Computed values

When the (11-20) face of rhombohedral BaPdCuSi in R3m (8.4 Å film) is calculated with PET-OMat-S (machine-learned potential), the specific surface energy is 0.75 J m-2.

We ran PBEsol on a neutral In vacancy in Ba2Pd3In in R-3m (24-atom cell, from the pure elements) and found that its E_f is 1.45 eV.

When a sheet of W2Mo3S5Se5 in Cm (2 layers) is calculated with optB88-vdW (remark: doubtful), the EA is 4.40 eV.

We ran HSE06 on monoclinic InAl4P2As3 in Cm and found that its calculated minimum direct energy gap is 2.633 eV.

We ran PET-OMat-S (machine-learned potential) on a Sb dopant on an In site (Sb_{In}) in D019 Ni3In (1 in 6) and found that its substitution energy is -0.39 eV.

We ran r2SCAN on a 2D form of rhombohedral ScBiTe3 in R3m (1 layer) (remark: doubtful) and found that its ionization potential (IP) is 6.17 eV.

We ran r2SCAN on 2H-NbSe2 in P63/mmc and found that its density of states within about 0.4 eV of the Fermi energy is 0.711 states/eV per atom.

When the (11-20) face of wurtzite AlAs (10.0 Å film) is calculated with r2SCAN, the EA is 3.74 eV. Experimentally, AlAs (zincblende, F-43m) has an electron affinity of 3.51 eV (298 K).

We ran PBEsol on a neutral Cu-on-Hf antisite (Cu_{Hf}) in tetragonal HfCuAl5 in P4/mmm (28-atom cell) and found that its density of states within about 0.4 eV of the Fermi energy is 0.399 states/eV per atom.

When a neutral Sc vacancy in MgSc2Pt2 in P4/mbm (30-atom cell) is calculated with PBEsol, the density of states within about 0.4 eV of the Fermi energy is 0.677 states/eV per atom.

We ran PBEsol on TiRuSi in Pnma and found that its density of states within about 0.4 eV of the Fermi energy is 0.595 states/eV per atom.

When monoclinic In4Al4As5Sb3 in Cm is calculated with r2SCAN, the calculated largest gap near E_F is 0.440 eV and the calculated energy gap between occupied and unoccupied states is 0.440 eV.

We ran r2SCAN on V4Pd5 in I4/mmm and found that its lattice constant a is 8.312 Å, its unit cell dimension c is 3.667 Å, its density is 9.645 g/cc, its average nearest-neighbor distance is 2.648 Å and its minimum distance between any two atoms is 2.622 Å.

We ran r2SCAN on monoclinic K4Y2Sb2Se7I in Cm (far pair) and found that its calculated largest gap near E_F is 1.272 eV and its calculated energy gap between occupied and unoccupied states is 1.272 eV.

We ran r2SCAN on triclinic LiAgIn4Se6I2 in P1 (remark: doubtful) and found that its direction-averaged hole mass m_h (harmonic mean) is 0.529 m0.

We ran r2SCAN on orthorhombic SrIrIn2 in Cmcm and found that its heat of formation is -0.52 eV/atom.

When a Bi dopant on a Ge site (Bi_{Ge}) in tetragonal BeCdGeO4 in I-4 (1 in 5) is calculated with HSE06, the calculated largest gap near E_F is 1.393 eV, the calculated energy gap between occupied and unoccupied states is 1.034 eV, the total spin magnetic moment of the cell is 1 μ_B and the largest on-site spin moment is 0.181 μ_B.

When a Ga dopant on a Cd site (Ga_{Cd}) in triclinic Pb3CdSSe3 in P1 (1 in 4) is calculated with rev-vdW-DF2 (remark: doubtful: it includes the strain energy of another functional's geometry), the substitution energy is 0.73 eV.

We ran r2SCAN on the (110) face of tetragonal ScVFe2 in P4/mmm (8.2 Å film) and found that its average nearest-neighbor distance is 2.406 Å, its slab thickness d between the centres of the outermost atoms is 6.961 Å and its minimum distance between any two atoms is 2.281 Å.

We ran PET-OMat-S (machine-learned potential) on a Zr dopant on a Pu site (Zr_{Pu}) in C15 PuIr2 (1 in 8) and found that its substitution energy is 0.55 eV.

When orthorhombic Sc2PdCuAl4 in Amm2 is calculated with PBEsol, the cell volume per atom is 16.5 Å3/atom.

When the (010) face of monoclinic PdAg4Sn in C2/m (6.4 Å film) is calculated with HSE06 (remark: doubtful: it includes the strain energy of another functional's geometry), the specific surface energy is 0.85 J m-2.

When the (010) face of orthorhombic La2FeGe4 in Amm2 (8.7 Å film) is calculated with HSE06 (remark: doubtful: it includes the strain energy of another functional's geometry), the specific surface energy is 1.45 J m-2.

When monoclinic HgZnSTe in Cm is calculated with PBEsol, the heat of formation is -0.30 eV/atom.